First-principles data

According to GGA-PBEsol, orthorhombic EuIn₂ [Imma] has a formation energy of -0.53 eV atom⁻¹.
According to SCAN, tetragonal Ta₂Ni₄AlGe₅ [I4/mmm] (remark: doubtful: it includes the strain energy of another functional's geometry) has a formation energy of -0.14 eV atom⁻¹.
According to WC, monoclinic La₄Zn₄Al₃In [Pm] (remark: doubtful: it includes the strain energy of another functional's geometry) has a formation energy of -0.40 eV atom⁻¹.
According to r2SCAN+D3(BJ)-ATM, BaSrTiRuO6 [F-43m] has a formation energy of -2.78 eV atom⁻¹.